Si substituting for Mo in free-standing monolayer 2H-MoS2 / rev-vdW-DF2 (remark: not checked against measurements) / formation energy when neutral (from diamond-structure Si and bcc Mo) 4.21 eV
iodine adatom on a free-standing trigonal-prismatic (2H) WSe2 monolayer / r²SCAN+rVV10 (remark: not checked against measurements) / charge-neutral formation energy relative to the elemental solid of I 0.80 eV
Cr_W + H adatom pair in a suspended 2H-WS2 monolayer / rev-vdW-DF2 (remark: a lower bound, as the guest's own compounds aren't counted; not checked against measurements) / neutral defect formation energy under W-rich conditions (Cr referenced to bcc Cr, H to H2 gas) 1.72 eV / neutral defect formation energy under S-rich conditions (Cr referenced to bcc Cr, H to H2 gas) -0.77 eV